Co2FeAl (Fm-3m), +0.75% uniaxial strain along [111] | optB88-vdW | calculated bandgap 0.00 eV
Be2C3 (Pnnm, #58) | AK13 | calculated bandgap 1.81 eV
BaSr2NiO4 (C2/c, #15), at 2.5 GPa | HSE06 | calculated bandgap 3.20 eV
InGa2Al3Sb6 (P3m1), +1% biaxial strain in the (11-20) plane | HSE06 | calculated bandgap 0.64 eV
Cu2SnGaP4 (I-4, #82) | PBEsol+DMFT | calculated bandgap 0.00 eV
V2Mn3Al (P4/mmm) | r²SCAN+rVV10 (remark: doubtful) | calculated bandgap 0.00 eV
LiCuGa2Se2S2 (C2, #5), +2.4% biaxial strain in the (010) plane, other dimensions held | PBEsol | calculated bandgap 1.06 eV
wurtz-stannite MgCu2SiSe4, +2.4% uniaxial strain along [010], other dimensions held | r2SCAN | calculated bandgap 1.23 eV
Hf2CoN (Cmcm, #63) | TM | calculated bandgap 0.00 eV
GeBiSe3 (R-3, #148), on the lattice of SiBiSe3 | rev-vdW-DF2 | calculated bandgap 0.19 eV
Ag2HfCl6 (P-31m, #162) | HSE06+D3 | calculated bandgap 4.05 eV
Ti2NbMoN2 (Imm2, #44) | HISS | calculated bandgap 0.00 eV
LaYV2O8 (I-4m2) | AM05 | calculated bandgap 2.96 eV
Si2CGe (P-4m2, #115) | r²SCAN+SOC (remark: doubtful: the gap is so narrow that the bands may be crossed or inverted) | calculated bandgap 0.04 eV
SrPd7 (Fm-3m, #225), on the lattice of CaPd7 | HSE06 | calculated bandgap 0.00 eV
Ca3AgSn2 (P4/mmm, #123) | r²SCAN+SOC | calculated bandgap 0.00 eV
AlS (R-3m, #166) | PBE0 | calculated bandgap 2.84 eV
LaYO4 (P1), +1.5% biaxial strain in the (010) plane | HSE06 | calculated bandgap 4.35 eV
MgZnS2 (Pna2_1, #33) | HSE06 | calculated bandgap 3.98 eV
LiCdAlS3 (Cm, #8) | PBEsol | calculated bandgap 2.26 eV
ZrPtGe (P-62m, #189), on the lattice of ZrNiGe | HSE06 | calculated bandgap 0.00 eV
Ca2MgPd2 (Immm, #71), +0.8% biaxial strain in the (001) plane | r²SCAN+D3(BJ)-ATM | calculated bandgap 0.00 eV
La2Ir2Ni (C2/m, #12) | PBEsol | calculated bandgap 0.00 eV
Ta5In3 (Cmmm, #65) | PBEsol | calculated bandgap 0.00 eV
LiSc2NbO6 (R3, #146), +4.5% biaxial strain in the (0001) plane, other dimensions held | optB88-vdW | calculated bandgap 3.67 eV
BaSr (P-3m1, #164) | r²SCAN-L | calculated bandgap 0.00 eV
Mg2HfZrAu4 (P4/mmm, #123) | HSEsol+SOC | calculated bandgap 0.00 eV
Sn2AsS (R-3m, #166), -3.6% uniaxial strain along [11-20], other dimensions held | r2SCAN | calculated bandgap 0.00 eV
Ba2TiSnSe6 (Fm-3m, #225) | HISS | calculated bandgap 0.00 eV
InGaAl2P4 (Amm2, #38), +1% biaxial strain in the (001) plane | r2SCAN | calculated bandgap 1.73 eV
WFe (Cmmm, #65) | optB88-vdW | calculated bandgap 0.00 eV
BaCuP (P-6m2, #187) | CAM-B3LYP | calculated bandgap 3.31 eV